Computed values

formula, space group, system, theory, remark, result
Hf2RuCu, P4/mmm, -, DFT (PBEsol), -, bulk modulus 170 GPa
ZrRh2Au, P4/mmm, -, DFT (r2SCAN), -, volume per atom 16.0 Å3/atom
matlockite-type BaFCl, "P4/nmm, no. 129", +3.6% shear strain between [001] and [110], HSE12s, without LO-TO splitting, top zone-centre optical mode 285 1/cm
ScV2N2, "Immm, no. 71", -, DFT (PBEsol), -, longitudinal wave speed cL in a polycrystal 8.547 km s⁻¹; transverse acoustic velocity vT in polycrystalline form 5.012 km s⁻¹; θD from the mean sound velocity 740.1 K
Hf3ZrCN3, "Pm-3m, no. 221", -, HSE12s, -, calculated band gap Eg 0.00 eV
cubic double perovskite Sr2AlNbO6, -, +0.8% uniaxial strain along [110], DFT (PBEsol), -, volume per atom 11.8 Å3/atom
IrNi2MgB, "P4/mmm, no. 123", -, DFT (PBEsol), without LO-TO splitting, top zone-centre optical mode 715 1/cm
In6NP4As, "R3, no. 146", +2% biaxial strain in the (0001) plane, DFT (r2SCAN), -, volume per atom 24.8 Å3/atom
MgLa2GeO6, R-3, at 5 GPa, DFT (PBEsol), -, calculated smallest valence-to-conduction band gap at the same k-point 4.502 eV
FeTaF6, Fm-3m, -2% uniaxial strain along [001], DFT (r2SCAN), -, magnetic moment per atom 0.38 μB/atom
ThSe2Cl2, "C2/m, no. 12", -, N12, doubtful, ε∞ (isotropic average) 4.668; direction-averaged n(0) 2.160
NiWO4, P2/c, +1.5% biaxial strain in the (100) plane, hybrid DFT (HSE06), not the ground state, magnetic moment per atom 0.33 μB/atom